Computed values

According to HSE06, (NH4)3NaLiAl7TiF30 (space group P1) has an atomic volume of 10.6 Å³/atom. According to PBEsol, a (210) slab of tetragonal Ta2CoB2 (space group P4/mbm, tetragonal) has a surface energy σ of 3.39 J m⁻². At the r²SCAN+U level, Ca5MgFe4(CO2)2(CO3)12 (space group P-1) shows a stabilisation energy of spiral magnetic order with respect to the lowest-energy collinear order of 1.2 meV per magnetic atom, a twist rate of the spin spiral of 240 ° per nm, a spin-spiral period length 2π/q of 15 Å and a spin-spiral turn angle between the closest neighbors that turn, measured from collinear alignment of 66 degrees. According to HSE06, orthorhombic CeLu2MgN4 (space group Cmmm, orthorhombic) has a theoretical energy band gap of 1.84 eV.